Pb2ZnS3 (Immm, #71)
functional: TASK
mean electron mass: 0.27 m_e

Cd2Hg4STe5 (P3m1), +1% uniaxial strain along [1-100]
functional: PET-MAD-S 1.6 (machine-learned potential)
remark: without LO-TO splitting
top optical phonon: 255 cm-1

MoW3O12 (P4)
functional: DFT (PBEsol)
remark: doubtful
mean electronic relative permittivity: 7.319
long-wavelength refractive index (mean over directions): 2.705

HfSr2Se4 (I4/mmm, #139), keeping the Ba2HfSe4 lattice
functional: r2SCAN+SOC
computed band gap: 0.76 eV

barium aluminum tantalate (Fm-3m, #225)
functional: r2SCAN+D3(BJ)-ATM
static permittivity: 23.4

ZrNbMoIr (F-43m)
functional: MACE-MPA-0 (machine-learned potential)
shear modulus (Hill average): 85.05 GPa
Young's modulus (Hill average): 227.4 GPa
elastic constant C11: 382.0 GPa
elastic constant C12: 157.3 GPa
elastic constant C44: 70.50 GPa
Poisson's ratio (Hill average): 0.337

Rh2YCa (Cmmm, #65)
functional: DFT (r2SCAN)
lattice constant a: 4.825 Å
lattice constant b: 4.826 Å
lattice constant c: 6.819 Å
density: 7.003 g/cm³
mean distance to the nearest neighbour: 2.925 Å
mean distance from Y to its 8 nearest neighbours: 2.896 Å

TlK2InCl4 (P2/m)
functional: DFT-LDA
lowest optical phonon at the zone centre (negative if imaginary): 31.33 cm⁻¹